DFT results

We ran SevenNet-l3i5 (machine-learned potential) on BaPdInGa (R3m) and found that its bulk modulus K is 47 GPa. We ran HSE06 on trirutile Bi2MgO6 (001) (19.6 Å thick) and found that its electron affinity (EA) is 6.24 eV. We ran PBEsol on orthorhombic RuV11 (Immm, orthorhombic) and found that its average DOS within approximately ±0.4 eV of the Fermi level is 1.312 states/eV per atom, its shear modulus (VRH average) is 55.89 GPa, its Young's modulus (Voigt–Reuss–Hill average) is 154.1 GPa, its ν_VRH is 0.379, its polycrystalline longitudinal sound velocity is 6.359 km s⁻¹ and its polycrystalline transverse sound velocity is 2.808 km s⁻¹. We ran PBEsol on monoclinic CuI2Br (001) (P21/m, monoclinic) (10.3 Å thick) and found that its computed VBM–CBM gap is 0.00 eV. We ran HSE06 on a neutral Zr vacancy in ZrPd2Si2 (Cmc21) (30-atom cell, from the pure elements) (remark: doubtful: it includes the strain energy of another functional's geometry) and found that its defect formation energy is 3.63 eV. When the (010) surface of CaAuZn2 (Cmcm) (9.9 Å film) is calculated with r2SCAN+SOC, the surface energy σ is 0.76 J/m². We ran MACE-MPA-0 (machine-learned potential) on tetragonal AlMn3Cr2 (P4/mmm, tetragonal) and found that its ΔHf is -0.15 eV atom⁻¹. We ran SevenNet-0 (machine-learned potential) on Mg4Cu5Zn (P4/mmm) (remark: without LO-TO splitting) and found that its highest-frequency Γ mode without LO–TO splitting is 272 cm^-1.